DFT results

When cubic TiC(100)/tetragonal AlInP₂(100) [zincblende (110)] is calculated with r2SCAN+rVV10 with HSE06 band edges (remark: this method failed a lab check: a barrier's change between two metals on one substrate), the n-type Schottky barrier height is 0.722 eV and the p-type Schottky barrier height is 1.46 eV.